At the Boltzmann equation in r2SCAN level, LiAl2PN4 (Pmn21) (temperature: 300) shows a r²SCAN-calculated mean κ_ph at room temperature of 78.4 W m⁻¹ K⁻¹, a lattice thermal conductivity along the least conductive direction at room temperature (BTE, r2SCAN) of 73.96 W m⁻¹ K⁻¹, a κ_L anisotropy (max/min) at room temperature from the r²SCAN phonon BTE of 1.10, a mean relative phonon linewidth at room temperature (BTE, r2SCAN) of 0.29 % and a Wigner coherence term as a fraction of the total lattice thermal conductivity at room temperature (r2SCAN, Boltzmann transport) of 0.33 %.
According to Boltzmann equation in r2SCAN, PdF2 (Pa-3) (temperature: 300) (remark: without scattering by spins) has a r²SCAN-calculated mean κ_ph at room temperature of 10.55 W m⁻¹ K⁻¹, a lattice thermal conductivity along the least conductive direction at room temperature (BTE, r2SCAN) of 10.55 W m⁻¹ K⁻¹ and a κ_L anisotropy (max/min) at room temperature from the r²SCAN phonon BTE of 1.00.
According to Boltzmann equation in r2SCAN, K2ZnGeS4 (I-42m) (temperature: 300) has a r²SCAN-calculated mean κ_ph at room temperature of 2.56 W m⁻¹ K⁻¹, a lattice thermal conductivity along the least conductive direction at room temperature (BTE, r2SCAN) of 1.45 W m⁻¹ K⁻¹, a κ_L anisotropy (max/min) at room temperature from the r²SCAN phonon BTE of 3.28, a mean relative phonon linewidth at room temperature (BTE, r2SCAN) of 3.15 % and a Wigner coherence term as a fraction of the total lattice thermal conductivity at room temperature (r2SCAN, Boltzmann transport) of 6.40 %.
According to Boltzmann equation in r2SCAN, the lanthanum beryllium oxide La2BeO4 (P21/c) (temperature: 300) has a r²SCAN-calculated mean κ_ph at room temperature of 2.18 W m⁻¹ K⁻¹, a lattice thermal conductivity along the least conductive direction at room temperature (BTE, r2SCAN) of 1.85 W m⁻¹ K⁻¹, a κ_L anisotropy (max/min) at room temperature from the r²SCAN phonon BTE of 1.42, an average frequency-normalised phonon broadening at room temperature at the r2SCAN level of 3.5 % and a Wigner coherence term as a fraction of the total lattice thermal conductivity at room temperature (r2SCAN, Boltzmann transport) of 25.00 %.
At the Boltzmann equation in r2SCAN level, Lu3O4Br (Cmcm) (temperature: 300) shows a r²SCAN-calculated mean κ_ph at room temperature of 6.9 W m⁻¹ K⁻¹, a lattice thermal conductivity along the least conductive direction at room temperature (BTE, r2SCAN) of 4.97 W m⁻¹ K⁻¹, a κ_L anisotropy (max/min) at room temperature from the r²SCAN phonon BTE of 1.67, an average frequency-normalised phonon broadening at room temperature at the r2SCAN level of 1.3 % and a Wigner coherence term as a fraction of the total lattice thermal conductivity at room temperature (r2SCAN, Boltzmann transport) of 3.28 %.
At the Boltzmann equation in r2SCAN level, ordered TaFe2Ga0.5Al0.5 (P4/mmm) (temperature: 300) shows a r²SCAN-calculated mean κ_ph at room temperature of 24.3 W m⁻¹ K⁻¹, a lattice thermal conductivity along the least conductive direction at room temperature (BTE, r2SCAN) of 24.20 W m⁻¹ K⁻¹, a κ_L anisotropy (max/min) at room temperature from the r²SCAN phonon BTE of 1.01, a mean relative phonon linewidth at room temperature (BTE, r2SCAN) of 0.33 % and a Wigner coherence term as a fraction of the total lattice thermal conductivity at room temperature (r2SCAN, Boltzmann transport) of 0.39 %.
At the Boltzmann equation in r2SCAN level, MgSi8C8 (R-3m) (temperature: 300) shows a r²SCAN-calculated mean κ_ph at room temperature of 107.62 W m⁻¹ K⁻¹, a lattice thermal conductivity along the least conductive direction at room temperature (BTE, r2SCAN) of 48.35 W m⁻¹ K⁻¹, a κ_L anisotropy (max/min) at room temperature from the r²SCAN phonon BTE of 2.84, an average frequency-normalised phonon broadening at room temperature at the r2SCAN level of 0.2 % and a Wigner coherence term as a fraction of the total lattice thermal conductivity at room temperature (r2SCAN, Boltzmann transport) of 0.00 %.
At the Boltzmann equation in r2SCAN level, Cs2Hg2ZnSnSb4 (C222) (temperature: 300) shows a r²SCAN-calculated mean κ_ph at room temperature of 0.26 W m⁻¹ K⁻¹, a lattice thermal conductivity along the least conductive direction at room temperature (BTE, r2SCAN) of 0.13 W m⁻¹ K⁻¹, a κ_L anisotropy (max/min) at room temperature from the r²SCAN phonon BTE of 2.71, a mean relative phonon linewidth at room temperature (BTE, r2SCAN) of 5.76 % and a Wigner coherence term as a fraction of the total lattice thermal conductivity at room temperature (r2SCAN, Boltzmann transport) of 30.18 %.
At the Boltzmann equation in r2SCAN level, ZnInAl3As4Se (R3m) (temperature: 300) shows a r²SCAN-calculated mean κ_ph at room temperature of 15.3 W m⁻¹ K⁻¹, a lattice thermal conductivity along the least conductive direction at room temperature (BTE, r2SCAN) of 9.09 W m⁻¹ K⁻¹, a κ_L anisotropy (max/min) at room temperature from the r²SCAN phonon BTE of 2.02, a mean relative phonon linewidth at room temperature (BTE, r2SCAN) of 0.75 % and a Wigner coherence term as a fraction of the total lattice thermal conductivity at room temperature (r2SCAN, Boltzmann transport) of 0.64 %.
At the Boltzmann equation in r2SCAN level, orthorhombic zinc tin nitride (Pna21) (temperature: 300) shows a r²SCAN-calculated mean κ_ph at room temperature of 45.6 W m⁻¹ K⁻¹, a lattice thermal conductivity along the least conductive direction at room temperature (BTE, r2SCAN) of 44.41 W m⁻¹ K⁻¹, a κ_L anisotropy (max/min) at room temperature from the r²SCAN phonon BTE of 1.06, a mean relative phonon linewidth at room temperature (BTE, r2SCAN) of 0.41 % and a Wigner coherence term as a fraction of the total lattice thermal conductivity at room temperature (r2SCAN, Boltzmann transport) of 0.43 %.
At the Boltzmann equation in r2SCAN level, B2S3 (Imm2) (temperature: 300) shows a r²SCAN-calculated mean κ_ph at room temperature of 52.5 W m⁻¹ K⁻¹, a lattice thermal conductivity along the least conductive direction at room temperature (BTE, r2SCAN) of 39.08 W m⁻¹ K⁻¹, a κ_L anisotropy (max/min) at room temperature from the r²SCAN phonon BTE of 1.91, a mean relative phonon linewidth at room temperature (BTE, r2SCAN) of 0.50 % and a Wigner coherence term as a fraction of the total lattice thermal conductivity at room temperature (r2SCAN, Boltzmann transport) of 0.28 %.
At the Boltzmann equation in r2SCAN level, CaRu2H6 (Pnma) (temperature: 300) shows a r²SCAN-calculated mean κ_ph at room temperature of 4.42 W m⁻¹ K⁻¹, a lattice thermal conductivity along the least conductive direction at room temperature (BTE, r2SCAN) of 3.97 W m⁻¹ K⁻¹, a κ_L anisotropy (max/min) at room temperature from the r²SCAN phonon BTE of 1.31 and an average frequency-normalised phonon broadening at room temperature at the r2SCAN level of 4.8 %.